DFT results

A surface Si atom (bonded to 4 O, and to O of the adsorbate; 1.5 Å below the adsorbate-free surface's top heavy atom) beside intact adsorbed MeCHO on dried amorphous SiO2, with strained, exposed Si and 1.4 free OH per nm² (coverage 0.69 per nm²) was studied in HSE06 ΔSCF on r2SCAN+rVV10 geometries (remark: its lab check passed, but had no case like this; one small patch, and a learned potential made the glass; the surface is metastable, as it has a lower form; at best metastable, as a reacted form is lower), where its Si 2p3/2 BE (vs. E_vac of the adsorbate-free surface, one-point calibration to experiment) equals 109.66 eV and its Si 2p3/2 CLS relative to the substrate component equals 0.81 eV.
Within GGA-PBEsol, HfMo2 intermetallic (No. 194) (r2SCAN structure) is found to have an average Fermi velocity of 4.71 ×10⁵ m/s.
Within r²SCAN, interfacial N at coincident Cu(111)/Ru(0001) (one solute atom per 0.72 nm², matched at 13:12 surface cells, rotated by 16.1°, Ru strained by -2.7% and -2.7%) (remark: not checked against measurements; an idealized interface, with no sites tried inside the Ru; the conductor would break within itself first) is found to have a free-surface segregation energy from an interstitial site in bulk Cu (negative if bound), solute on the Cu fracture surface of -0.67 eV.
Within B2GP-PLYP-D3(BJ)//ωB97X-D3(BJ), the gas-phase ion-pair formation e⁻ + tBuSH → tBu⁺ + SH⁻ + e⁻ (parent molecule: tert-butanethiol) (remark: not checked against measurements) is found to have a thermodynamic threshold energy at 0 K of 7.49 eV.
MoO2Cl2 adsorbed on the Si-terminated (112) surface of tetragonal MoSi2 was studied in detailed balance with unit sticking on r2SCAN+rVV10//rev-vdW-DF2 (remark: the same calculation in rev-vdW-DF2 missed its lab check on binding energies; some starts fell apart, so it may be short-lived), where its log10 of the desorption rate constant in s⁻¹ at 200 °C equals -15.6, its log10 of the desorption rate constant in s⁻¹ at 300 °C equals -9.8 and its log10 of the desorption rate constant in s⁻¹ at 400 °C equals -5.7.
Within DD-r2SCAN, a Ni-on-Ti substitution (Ni_{Ti}) in anatase (titania) (in its lowest form at each charge) (remark: the supercell may bias an open shell's anisotropy; not checked against measurements) is found to have a ∂E^f/∂ε_biax, (001) plane, tensile ε > 0, q = -2, EF = VBM of -172 meV/% and a formation energy change per unit tensile strain under [100] uniaxial stress, q = -2, EF at the valence band maximum of -69 meV/%.
C diffusion along the coincidence interface of Rh(111) with Si-terminated 3C-SiC(111) (matched at 4:3 surface cells, rotated by 30°, SiC strained by 0.7% and 0.7%) was studied in RPBE (remark: the same calculation in r2SCAN missed its lab check; an idealized interface), where its Q ∥ [-101] (incl. any defect formation) equals 1.31 eV, its Q ∥ [1-21] (incl. any defect formation) equals 1.31 eV, its activation energy in the easiest direction minus the bulk value equals -0.23 eV and its segregation-corrected activation energy difference, Qgb + E_seg − Q_bulk (easiest direction) equals -0.60 eV.
Within r2SCAN+rVV10, the reaction N-H* + Ru(EtCp)2 → N-Ru(EtCp)* + EtCpH (Ru(EtCp)2 = bis(ethylcyclopentadienyl)ruthenium) at a full inhibitor layer of acetic acid (bound by AcOH + NH2* → C2H3O2* + NH3; 4.3 per nm²) on amorphous Si3N4 with 4.3 NH2 and 4.3 NH per 100 Å² of surface (1.16 nm² cell) (remark: not checked against measurements; a spectator ligand has slipped on or left its metal; its edge-sharing tetrahedra may be unusually reactive; one patch of a glass that a learned potential made; the slab has a lower form) is found to have an apparent activation energy relative to the separated reactants of 2.22 eV, an activation energy from the adsorbed state of 3.08 eV and a change in transition-state energy due to the inhibitor (inhibited − uninhibited, most favorable site on each) of 0.61 eV.